Calculated properties

[SCAN+rVV10] L12 Ni3Sn (Pm-3m), Zr substituting for Sn, 1 in 8 (remark: doubtful: it includes the strain energy of another functional's geometry): ΔE_sub = -1.12 eV
[HSE12s] (100) Ag2GeS2Se surface (#36), 17.7 Å film: theoretical direct gap Eg,dir = 1.933 eV
[r2SCAN] PbTi3 (#63): DOS within ~0.4 eV of EF = 1.127 states/eV per atom
[LDA] (101) NiRu4Y5 surface (#123), 13.2 Å film: DOS within ~0.2 eV of EF = 0.713 states/eV per atom
[r2SCAN] InRu3Sc4 (#123), Ti_Sc, 1 in 16: ΔE_sub = 0.01 eV
[HSE06] PbCdSnS3 (P3m1), neutral Cd-on-Sn antisite, 24-atom cell: average outward displacement of the defect's nearest neighbors = -0.086 Å, maximum atomic displacement in the host lattice = 0.088 Å
[PBEsol] TaFr2SCl5 (#107), Cl_i^×, 36-atom cell: theoretical largest eigenvalue gap in the neighborhood of the Fermi level = 1.683 eV, theoretical energy separation between the highest filled and lowest empty states = 0.000 eV
[PBEsol] (110) ZnMoNb2 surface (#123), 11.5 Å film: surface energy γ = 2.39 J m-2